Computed values

With PBEsol on HSE06 geometries, we obtain for the complex formed by Mn incorporated on the Ga sublattice and a Li interstitial in GaN (charge 0, spin 5/2, about Cs symmetry, nucleus: Ga with 4 N at 1.93 to 1.96 Å, 3.14 Å from the atom with the most spin, mean of 2 alike) a nuclear quadrupole coupling constant (NQCC) of gallium-69 of -4.99 MHz and a local spin population from Voronoi analysis of 0.009 electrons.
Calculations on S incorporated on the O sublattice in beta-Ga2O3 (C2/m) (charge +1, spin 1/2, on the O site with 3 Ga at a mean 1.91 Å, about C1 symmetry, nucleus: Ga with 5 O at 1.92 to 2.12 Å and 1 S at 2.32 Å, 2.32 Å from the atom with the most spin) with PBEsol on HSE06 geometries (remark: this charge is never the stable one; the sign means little, as η is near 1) yield a nuclear quadrupole coupling constant (NQCC) of gallium-69 of 8.76 MHz.